First-principles data

At the HSE06+D3(BJ) level, a 2D sheet of ThSe2Cl2 (C2/m) (3 layers) shows an IP of 6.33 eV.
According to HISS+SOC, the (010) surface of Sr2YSbO6 (P21/c) (11.7 Å film) has a computed smallest direct gap of 4.606 eV.
According to HSE06 hybrid DFT, Na replacing Sr (NaSr) in tetragonal SrHfO3 (1 in 6) has a computed largest spacing between adjacent energy levels near the Fermi level of 5.294 eV, a computed E_LUMO − E_HOMO of 0.000 eV, a net spin magnetic moment per cell of 0.996 μB and a highest spin magnetic moment among all atomic sites of 0.107 μB. In experiments on undoped SrHfO3 (cubic perovskite, Pm-3m), the band gap is 6.1 eV.
According to vdW-DF-cx, PdNiSn4 (P4/mmm) has an electronic DOS in a window of about ±0.4 eV centered on the Fermi energy of 0.416 states/eV per atom.
According to PET-MAD-S 1.6 (machine-learned potential), SrHfP2 (R3m) has a Hill shear modulus of 50.36 GPa, a Hill-averaged Young's modulus of 124.8 GPa, a C11 of 141.2 GPa, a C12 of 44.32 GPa, a C13 of 44.18 GPa and a C33 of 173.3 GPa.
At the SevenNet-l3i5+D3(BJ) (machine-learned potential) level, a 2D sheet of SnPtO4 (C2/m) (1 layer) shows a formation energy per atom of -0.91 eV per atom.
At the r2SCAN meta-GGA level, a neutral Te monovacancy (VTe) (next to 1 Hf and 2 Ti) in a sheet of Hf2TiSe4Te2 (27-atom cell, from the pure elements) shows a defect formation energy of 1.78 eV.
According to MACE-MPA-0 (machine-learned potential), KBa2BiO5 (Immm) (remark: without LO-TO splitting) has a highest optical phonon frequency at Γ of 545 cm⁻¹.
According to HISS, a (101) film of ScAgAs2 (about 11 Å thick (on the ordered crystal's own axes), with Cd for the outermost Ag) (remark: doubtful) has an electronic DOS in a window of about ±0.2 eV centered on the Fermi energy of 0.191 states/eV per atom.
At the HSE06 hybrid DFT level, P replacing S (PS) (site 2 of 4) in Cd8S4SeTe3 (Pm) (1 in 8) shows a computed largest spacing between adjacent energy levels near the Fermi level of 0.993 eV and a computed E_LUMO − E_HOMO of 0.000 eV.
According to r2SCAN meta-GGA, ordered Hf0.2Zr0.8C (C2/m) has an electronic DOS in a window of about ±0.4 eV centered on the Fermi energy of 0.137 states/eV per atom.
According to HSE06 hybrid DFT, a neutral Mg interstitial in BaMgAu (P31m) (27-atom cell) has an electronic DOS in a window of about ±0.4 eV centered on the Fermi energy of 0.527 states/eV per atom.
According to HSE06 hybrid DFT, GaAl2P3 (Cmc21) has a volume per atom of 20.5 Å^3/atom.
At the HSE06 hybrid DFT level, a neutral In-on-Ga antisite defect (InGa) (site 4 of 4) in In3Ga4P3As4 (R3m) (42-atom cell, from the pure elements) (remark: doubtful: it includes the strain energy of another functional's geometry) shows a defect formation energy of 0.28 eV.
According to SevenNet-0 (machine-learned potential), W replacing In (WIn) in β-W-type Nb3In (1 in 8) has a ΔE_sub of -0.35 eV.
At the DFT (PBEsol) level, a (110) film of TiNbVIr (about 13 Å thick) shows a workfunction of 4.49 eV.
At the AM05 level, a (110) thin film of Fe4CoAl (about 8 Å thick, with Sn for the outermost Al) shows a workfunction of 4.40 eV.
According to r2SCAN meta-GGA, Se substituting for S in Sc4SbS2 (P21/m) (1 in 8) has an electronic DOS in a window of about ±0.4 eV centered on the Fermi energy of 0.551 states/eV per atom.
At the HSE06 hybrid DFT level, the (110) surface of In8Sn3 (C2/m) (13.0 Å film) shows a computed Eg of 0.00 eV.
According to DFT (PBEsol), a neutral Ru-on-Si antisite in Ru2Si (C2/m) (36-atom cell) has an electronic DOS in a window of about ±0.4 eV centered on the Fermi energy of 0.749 states/eV per atom.
At the SevenNet-0 (machine-learned potential) level, HgZnSeTe (P3m1) shows a formation energy per atom of -0.36 eV per atom.
At the HSE06 hybrid DFT level, the (100) surface of Ga4GeSb2Te (I-42m) (6.0 Å film) shows an EA of 4.29 eV.
According to BLYP, InBi (P4/nmm) has an electronic DOS in a window of about ±0.4 eV centered on the Fermi energy of 0.319 states/eV per atom.
At the r2SCAN meta-GGA level, PdPt3P2Te6 (C2/m) shows a mass density of 8.890 g/cm^3, an average nearest-neighbor distance of 2.590 Å, a unit cell dimension a of 13.78 Å, a unit-cell parameter b of 7.899 Å, a cell length c of 5.214 Å and a conventional unit-cell parameter β of 90.31 °.